First-principles data

Within r2SCAN meta-GGA, a rhenium atom occupying a tin lattice site (6-fold site) in Pt2Sn3 (space group P6_3/mmc, hexagonal) (4.17% Re doping) is found to have a near-Fermi-level density of states (DOS, window half-width ≈ 0.4 eV) of 0.295 states/eV per atom, a spin polarization near E_F of 2.55 %, a total spin moment per cell of 1.678 μB and a maximum spin magnetic moment on a single atom of 1.651 μB.
Within GGA-PBEsol, SnGe₁₃ (space group Imm2, No. 44) is found to have a near-Fermi-level density of states (DOS, window half-width ≈ 0.4 eV) of 0.053 states/eV per atom.
In4PAsSb2 (space group Amm2) was studied in OFR2, where its V/N equals 30 Å^3/atom.
A neutral Al-on-Ga antisite defect (Al_Ga) (site 1 of 2) in Al₂Ga₃InP₆ (space group C222, No. 21) (24-atom supercell, elemental reference states) was studied in SOGGA (remark: doubtful: it includes the strain energy of another functional's geometry), where its ΔE_f equals -0.3 eV.
Within r2SCAN meta-GGA, a Cu₂AgNi(112̄0) slab (space group R3̄m, No. 166) (film 5.2 angstroms in thickness) (remark: doubtful) is found to have a work function Φ of 4.2 eV.
Within PET-OMat-S (machine-learned potential), Fe substituting for Au in A15 V3Au (space group Pm-3n) (1 in 8) is found to have a substitution energy E_sub of -0.6 eV.
Within vdW-DF-cx, ZnCuPd₃ (space group Cmcm, No. 63) is found to have a calculated energy gap of 0.0 eV.
A Ga dopant on a Ge site (Ga_Ge) in perovskite ZnGeO₃ (space group Pnma, No. 62) (1 of 8 replaced) was studied in HSE06 hybrid DFT (remark: doubtful: it includes the strain energy of another functional's geometry), where its substitution energy E_sub equals 2.1 eV.
A neutral Sn-on-In antisite defect (Sn_In) (6-fold site) in SnGeIn₄Se₈ (space group R3m, No. 160) (28-atom supercell, elemental reference states) was studied in PET-OMAD-S (machine-learned potential), where its ΔE_f equals 0.4 eV.
Cd₄MgSe₂Te₃ (space group Cm, No. 8) was studied in MACE-MPA-0+D3(BJ) (machine-learned potential), where its lowest ω_opt(Γ) (< 0 if imaginary) equals 29.37 1/cm.
Within MS-B86bl, a neutral vanadium-on-Ta antisite defect (site 1 of 3) in SnV₄Ta₃ (space group P4/mmm, No. 123) (32 atoms per supercell) is found to have a near-Fermi-level density of states (DOS, window half-width ≈ 0.4 eV) of 1.148 states/eV per atom.
Within DFT-LDA, a Nb dopant on a Hf site (Nb_Hf) in AlB2-type HfB₂ (space group P6/mmm, No. 191) (1 of 8 replaced) is found to have a substitution energy E_sub of 0.9 eV.
Sn₂Ag₅CuSb₂ (space group Pm, No. 6) was studied in HSE06 hybrid DFT, where its near-Fermi-level density of states (DOS, window half-width ≈ 0.4 eV) equals 0.336 states/eV per atom and its energy of mixing ΔE_mix (reference states: Ag₃SnSb and Cu₃SnSb, both in space group P21/m) equals 6.631 meV/atom.
A neutral Pd-on-In antisite defect (Pd_In) (14-fold site) in In₆Pd₆Ca (space group C2/m, No. 12) (26 atoms per supercell) was studied in r2SCAN meta-GGA, where its near-Fermi-level density of states (DOS, window half-width ≈ 0.4 eV) equals 0.440 states/eV per atom.
A Cd dopant on an Au site (Cd_Au) in Rb₄Au₂SbBi (space group Amm2, No. 38) (1 of 8 replaced) was studied in GGA-PBEsol (remark: doubtful), where its substitution energy E_sub equals 0.8 eV.
Within HSEsol, Cd₂GeSe₄ (space group Fmm2, No. 42) is found to have a calculated energy gap of 2.2 eV.
a CrB-type MnB(001) slab (film 13.2 angstroms in thickness) was studied in HSE06 hybrid DFT, where its near-Fermi-level density of states (DOS, window half-width ≈ 0.2 eV) equals 0.222 states/eV per atom, its spin polarization near E_F equals -10.76 % and its maximum spin magnetic moment on a single atom equals 3.491 μB.
a Zr₃SiO(100) slab (space group Cmcm, No. 63) (film 3.5 angstroms in thickness) was studied in HSE12s (remark: doubtful: it includes the strain energy of another functional's geometry), where its specific surface energy equals 1.8 J m⁻².
a CuNiIrBa(112̄0) slab (space group R3m, No. 160) (film 6.3 angstroms in thickness) was studied in HISS, where its work function Φ equals 3.0 eV.
Within PET-OMat-S+D3(BJ) (machine-learned potential), a MgCa₂Se₃(100) slab (space group Immm, No. 71) (film 4.0 angstroms in thickness) is found to have a specific surface energy of 0.8 J m⁻².
Within r2SCAN meta-GGA, Al₄PdIr₂La (space group R3̄m, No. 166) is found to have a lattice constant a of 4.235 angstrom, a unit cell dimension c of 27.26 angstrom, a density ρ of 8.679 g/cc, a ⟨d_NN⟩ of 2.617 angstrom and a minimum distance between any two atoms of 2.507 angstrom.
a Pd₂Pt₈Rh(001) slab (space group C2/m, No. 12) (film 11.9 angstroms in thickness) was studied in r²SCAN+D3(BJ)-ATM, where its specific surface energy equals 2.3 J m⁻².
Pt₁₄MnNb (space group P4/mmm, No. 123) was studied in HSE06 hybrid DFT, where its near-Fermi-level density of states (DOS, window half-width ≈ 0.4 eV) equals 0.642 states/eV per atom, its spin polarization near E_F equals -13.03 % and its maximum spin magnetic moment on a single atom equals 4.354 μB.
Within r2SCAN meta-GGA, a Sc dopant on a Ba site (Sc_Ba) (6-fold site) in palmierite-type Ba₃P₂O₈ (with 16.7% scandium) (remark: doubtful: the cells may differ in a second way, such as a distortion that only some of them made, so their differences needn't come from the stated change) is found to have a maximum spin magnetic moment on a single atom of 0.662 μB.
Rh₃ZrTi₂ (space group P4/mmm, No. 123) was studied in HSE12, where its near-Fermi-level density of states (DOS, window half-width ≈ 0.4 eV) equals 0.506 states/eV per atom.
Ga₃In₂BAs₆ (space group Pm, No. 6) was studied in GGA-PBEsol, where its V/N equals 23 Å^3/atom.
a ScYCTe(112̄0) slab (space group P6₃mc, No. 186) (film 5.5 angstroms in thickness) was studied in PET-OMAD-S (machine-learned potential), where its specific surface energy equals 1.2 J m⁻².
Within AM05, a Ga dopant on a B site (Ga_B) (next to 1 C) in B₆C (space group R3̄m, No. 166) (1 of 48 replaced) (remark: doubtful: it includes the strain energy of another functional's geometry) is found to have a substitution energy E_sub of 3.4 eV.
A (110) film of HfPtNiIn (about 9 Å thick, with Sn for the outermost In) was studied in GGA-PBEsol, where its near-Fermi-level density of states (DOS, window half-width ≈ 0.2 eV) equals 0.666 states/eV per atom.
Within DFT-LDA, tetragonal TiPbO₃ is found to have a calculated width of the largest electronic gap close to E_F of 1.706 eV and a calculated HOMO-LUMO energy gap ΔE_HL of 1.706 eV.
A (11-20) film of IrCuS₂ (≈14-Å-thick layer with the outermost Ir substituted by Ti, indices in the ordered crystal's lattice basis) was studied in r2SCAN meta-GGA, where its near-Fermi-level density of states (DOS, window half-width ≈ 0.2 eV) equals 0.354 states/eV per atom.
Within HSE06 hybrid DFT, Ga substituting for Cd in Cd2Zn3O5 (space group Imm2) (1 in 6) (remark: doubtful: it includes the strain energy of another functional's geometry) is found to have a substitution energy E_sub of -1.5 eV.